1. missing O atom near the interface of amorphous Al$_{2}$O$_{3}$ with amorphous SiO$_{2}$, 0.9 Å into the amorphous SiO2 from interface 1, total charge +1, reaction: Si-H-Si → Si-Si + H on a nearby anion: r2SCAN meta-GGA (remark: one path at one site in one model; only H's modes are counted; not checked against measurements) zero-point correction to the forward barrier (with hydrogen) -0.091 eV, zero-point correction to the forward barrier (with deuterium) -0.064 eV, zero-point correction to the reverse barrier (with hydrogen) -0.158 eV, zero-point correction to the reverse barrier (with deuterium) -0.112 eV, zero-point correction to the reaction energy (with hydrogen) 0.067 eV, zero-point correction to the reaction energy (with deuterium) 0.047 eV
2. Sc-doped polar orthorhombic HfO$_{2}$ (Pca2₁) with Sc on 6.25% of cation sites and charge-compensating vacancies on 1.56% of O sites, on a (111) polar-phase template at -3% epitaxial strain, in its own energetically favored orientation, one Hf$_{30}$Sc$_{2}$O$_{63}$ quasirandom configuration: r2SCAN+rVV10 volume per cation site 32.01 Å³, mean in-plane stress (positive if tensile) -13.4 GPa
3. aqueous oxidation of the Si-Si bond of SiF3-SiH2PH2 (a cluster model of phosphorus-doped silicon) by H2O2, stepwise oxidation mechanism, 3 additional explicit waters, etchant concentration 1 mol/L: PBE0-D3(BJ)/SMD//B3LYP-D4 (remark: this method missed its lab check) Gibbs energy barrier at 25 °C (largest rise from the reactants or any minimum reached first) 41.9 kJ/mol, log10 of the Eyring rate per bond in s⁻¹ (25 °C, 1 mol/L of etchant) 5.5
4. BN [F-43m], C on B's site next to Si on B's site, charge 0: r2SCAN meta-GGA (remark: such values missed their lab check, which had only other elements) initial-state B 1s binding-energy shift from the perfect crystal (mean over 2 atoms 2.1 Å from the defect's centre) 0.32 eV, initial-state B 1s binding-energy shift from the perfect crystal (mean over 2 atoms 2.8 Å from the defect's centre) 0.28 eV, initial-state B 1s binding-energy shift from the perfect crystal (mean over 2 atoms 3.0 Å from the defect's centre) 0.22 eV, initial-state B 1s binding-energy shift from the perfect crystal (mean over 2 atoms 3.7 Å from the defect's centre) -0.64 eV, initial-state B 1s binding-energy shift from the perfect crystal (one atom 4.0 Å from the defect's centre) -0.67 eV
5. a free-standing (101) film of 6 cation layers cut from tetragonal (P42/nmc) Hf0.5Zr0.5O2, indexed on a 3.6 × 3.6 × 5.2 Å cell, Hf and Zr in alternate planes, with 2 H2O taken up on each face, doped with 2 N for O and 1 O vacancy per 45 Å² cell, dopants in the outermost cation layer at the face with the higher vacuum level before doping: r2SCAN+rVV10 (remark: not checked against measurements) solution energy (taking up NH3 and giving off H2O) 1.286 eV per N
6. theta-aluminum(III) oxide [C2/m, no. 12], hafnium replacing aluminum paired with hafnium replacing aluminum ($\mathrm{Hf_{Al}}$–$\mathrm{Hf_{Al}}$), charge +1, spin 1/2, on the Al site with 6 O at a mean 1.93 Å and the Al site with 6 O at a mean 1.93 Å, about Cs symmetry, nucleus: Hf with 6 O at 2.02 to 2.15 Å, part of the defect and with the most spin, mean of 2 alike: HSE06 hybrid DFT (remark: hardly checked against measurements for such a metal; the orbital term is left out, and may be large; the isotropic part lacks core polarization) principal ¹⁷⁷Hf hyperfine value (smallest in size) -20.8 MHz, principal ¹⁷⁷Hf hyperfine value (middle in size) -39.5 MHz, principal ¹⁷⁷Hf hyperfine value (largest in size) -62.4 MHz
7. aqueous [Ag(NO3)2(H2O)2]⁻, roughly seesaw, singlet, ligand bound by 2 O; ligand, in any protonation state: nitrate: B3LYP-D4/C-PCM with no outer waters highest harmonic wavenumber 3805 cm-1
8. bare Ir(111) surface, ordered monolayer of the amine C12H27N (R-NH2 → RNH2*, R = dodecyl), packing density 3.93 molecules/nm², 1 per supercell: BEEF-vdW on rev-vdW-DF2 geometries (remark: not checked against measurements; a thicker slab probably binds a little more strongly) reaction energy per molecule (from the uncoated surface and the gas, negative if favourable) -1.46 eV
9. individual In atom on the (111) surface of Ni: RPBE distance to the nearest Ni atom (at the easiest hop's saddle) 2.64 Å, height above the clean surface's outermost atom (at the easiest hop's saddle) 2.30 Å, Bader charge (at the easiest hop's saddle) 0.41 e, magnitude of its Hirshfeld spin moment (at the easiest hop's saddle) 0.12 μB
10. diamond cubic elemental silicon, zinc on a lattice site paired with tellurium on a lattice site ($\mathrm{Zn_{Si}}$–$\mathrm{Te_{Si}}$), charge +1, spin 1/2, about Cs symmetry, nucleus: Si with 3 Si at 2.32 to 2.36 Å and 1 Zn at 2.39 Å, with the most spin, mean of 2 alike: HSE06 hybrid DFT (remark: probably depends on the cell's size; the isotropic part lacks core polarization) isotropic ²⁹Si hyperfine coupling a -43.6 MHz, axial ²⁹Si hyperfine coupling b (A∥ = a + 2b) -20.4 MHz
11. w-Al$_{0.67}$Sc$_{0.33}$N(0001) capacitor (Al(111) electrodes, shorted, V = 0), 8 cation planes thick, ordered alloy with zigzag chains of the rarer cation, fcc Al strained to fit the film, abrupt single-domain model, polarized from bottom to top, with one N vacancy in the layer of cation plane 6 from the bottom, one per 55 Å², neutral cell: RPBE on r2SCAN+rVV10 geometries (remark: not checked against measurements; an electrode reconstructed) vacancy formation energy (relative to N2 at 0 K, uncorrected) 3.89 eV
12. amorphous form of Ga$_{2}$O$_{3}$, Ga atom (bonded to 4 O; 2.53 Å from the defect) at an O vacancy (charge +2; the missing O was bonded to 2 Ga; nearest metals Ga at 2.5 Å, Ga at 2.9 Å, Ga at 3.2 Å, Ga at 3.4 Å and Ga at 3.6 Å): r2SCAN meta-GGA (remark: not checked against measurements; a learned potential made the glass; includes a lasting rearrangement of the glass; without the cell's charged background, about 0.2 eV higher per unit of positive charge; with the core hole its sign may differ) initial-state Ga 1s binding-energy shift (relative to its element's mean in the defect-free film) 0.49 eV, initial-state Ga 1s binding-energy shift (relative to the same atom without the defect) 0.35 eV
13. bare GaAs(110), F atom (bonded to W; one of 6 alike) of intact adsorbed WF6, coverage 0.74 per nm²: HSE06 ΔSCF on r2SCAN+rVV10 geometries (remark: its lab check passed, but had no case like this; less sure, as electrons probably drifted into a level that the hole pulls down) core-level F 1s binding energy (from the vacuum level of the adsorbate-free surface, calibrated to one measured line) 690.07 eV
14. monoclinic hafnium(IV) oxide [P2$_{1}$/c, no. 14], zirconium replacing hafnium paired with fluorine replacing oxygen ($\mathrm{Zr_{Hf}}$–$\mathrm{F_{O}}$), ground-state configuration in each charge state: HSE06 hybrid DFT (remark: not checked against measurements) change in formation energy at a hydrostatic volume change of -1.5% (charge -1, Fermi level at the valence band top) 104 meV, change in formation energy at a hydrostatic volume change of +1.5% (charge -1, Fermi level at the valence band top) -82 meV, change in formation energy at -2% biaxial strain in the (001) plane (charge -1, Fermi level at the valence band top) 240 meV, change in formation energy at +2% biaxial strain in the (001) plane (charge -1, Fermi level at the valence band top) -228 meV, change in formation energy at -1% strain under uniaxial stress along [100] (charge -1, Fermi level at the valence band top) 89 meV, change in formation energy at +1% strain under uniaxial stress along [100] (charge -1, Fermi level at the valence band top) -88 meV
15. rutile TiO$_{2}$ with 1 Ti replaced by Nd and 1 interstitial hydrogen in a supercell of 16 formula units, most stable configuration found, fully relaxed cell, P1 symmetry, parent rutile axes a ≤ b, monodomain response at 0 K and fixed strain: r2SCAN+rVV10 with PBEsol's Born charges and ε∞ (remark: this method missed its lab check; the rutile cell is partly reconstructed; the rutile cell can't hold a distortion that may lower it; the cell is polar, so this may be a frozen ferroelectric's response; undoped rutile TiO2 comes out much too soft) mean static permittivity 151, static permittivity along a 119, static permittivity along b 137, static permittivity along c 197
16. La-doped polar orthorhombic HfO$_{2}$ (Pca2₁) with La on 12.5% of cation sites and charge-compensating vacancies on 3.12% of O sites, (001) film, in-plane biaxial strain -2%, a single quasi-random Hf$_{28}$La$_{4}$O$_{62}$ configuration, best (lowest) unconstrained path found for reversing P in 32 f.u.: r2SCAN meta-GGA (remark: not checked against measurements; the polar phase is strongly distorted) switching barrier 76.5 meV per formula unit
17. ZnSe (F-43m) at 6.25% P occupancy of the Se site (1.4×10²¹ P atoms per cm³), regularly spaced neutral dopants, constrained to the pristine r2SCAN cell, no SO coupling: HSE06 on r2SCAN geometries (remark: this method missed its lab check) rise of the absorption edge (undoped host with as many holes in rigid bands) 0.441 eV, optical effective mass (undoped host with as many holes in rigid bands) 0.693 m_e, unscreened plasma energy (undoped host with as many holes in rigid bands) 1.65 eV
18. the gas-phase reaction [Mg(SiH3)2]2 → 2 Mg(SiH3)2: ωB97M-V//PBE0-D3(BJ) (remark: not checked against measurements) Gibbs energy of reaction at 500 K and 1 bar 2 kJ/mol, Gibbs energy of reaction at 700 K and 1 bar -33 kJ/mol
19. step CH$_{2}$CCH* → CH$_{2}$C* + CH* on the tetragonal polymorph of MoSi$_{2}$, (110) facet, Mo/Si-terminated: harmonic transition-state theory on RPBE//rev-vdW-DF2 log10 of the forward rate constant in s⁻¹ (200 °C) 2.0, log10 of the forward rate constant in s⁻¹ (300 °C) 4.2, log10 of the forward rate constant in s⁻¹ (400 °C) 5.8, log10 of the backward rate constant in s⁻¹ (300 °C, per site at unit coverages) -3.6
20. Si$_{3}$H$_{8}$* → SiH$_{3}$SiH$_{2}$SiH$_{2}$* + H* step on Ni/Si-terminated NiSi(111) carrying 1.3 preadsorbed N,N'-diisopropylacetamidinate (iPr-amd) ligands per nm², 1.54 nm² cell, iPr-amd: N,N'-diisopropylacetamidinate: harmonic transition-state theory on RPBE//rev-vdW-DF2 (remark: an adsorbed state may be short-lived; only a state on top of the layer, and a chemisorbed one may have been missed; it may split as it lands; getting through the layer probably has a higher barrier; the reactant is unbound in this method, so this means little) log10 of the forward rate constant in s⁻¹ (200 °C) 5.1, log10 of the forward rate constant in s⁻¹ (300 °C) 6.2, log10 of the forward rate constant in s⁻¹ (400 °C) 7.0
21. MoP [P-6m2], Cl trapped at a vacancy of P, Cl next to 6 Mo and 2 P, including the vacancy's formation, Cl taken from HCl with release of H2, removed P referred to the pure element: RPBE on rescaled r2SCAN geometries (remark: not checked against measurements) solution energy (without zero-point energy) 4.36 eV, solution energy (with zero-point energy from r2SCAN) 4.36 eV
22. wurtzite GaN [P63mc], Li on Ga's site next to Mg on Ga's site, charge -1, spin 1, about Cs symmetry, nucleus: Ga with 4 N at 1.90 to 1.96 Å, 3.93 Å from the atom with the most spin, mean of 2 alike: HSE06 hybrid DFT (remark: the isotropic part lacks core polarization) principal ⁶⁹Ga hyperfine value (smallest in size) -47.3 MHz, principal ⁶⁹Ga hyperfine value (middle in size) -49.0 MHz, principal ⁶⁹Ga hyperfine value (largest in size) -49.6 MHz
23. gas-phase ligand exchange Ni(acac)2 + Al(CH3)2Cl → Ni(acac)Cl + Al(acac)(CH3)2, acac: acetylacetonate: ωB97X-D3(BJ) (remark: a ground state's spin is unsure) Ni-O distance (reacting bond in the first reactant) 1.93 Å, Ni-O Mayer bond order (reacting bond in the first reactant) 1.03, Hirshfeld charge on the Ni in the first reactant 0.42 e
24. the aqueous cleavage of the Si-O bond of Si(OH)3-OC2H5 (a cluster model of deposited SiO2) by HF with H3O⁺, 3 further explicit waters, etchant at 1 mol/L, its parts already together, associative path: ωB97M-V/SMD//B3LYP-D4 (remark: this method missed its lab check) electronic energy of the reactant complex relative to the separated reactants -49.4 kJ/mol, electronic energy of the first transition state relative to the separated reactants (Si-F forms and 3 H transfers) -13.8 kJ/mol, electronic energy of the intermediate relative to the separated reactants (adduct) -78.6 kJ/mol, electronic energy of the second transition state relative to the separated reactants (Si-O breaks) -57.6 kJ/mol, electronic energy of the product complex relative to the separated reactants -87.9 kJ/mol